crystal  symmetry  system  functional  result
SnCu2O2Te  Imm2  -  DFT-r2SCAN  crystal density 6.531 g cm⁻³; mean distance to the closest neighbouring atom 2.105 Å; a-axis lattice constant 3.808 Å; unit-cell parameter b 10.91 Å; c 4.963 Å; mean bond length between the O site and its 4 nearest neighbours 2.084 Å
FeNa2GeS4  C2  FM configuration  DFT-PBEsol  atomic volume 22.3 A^3/atom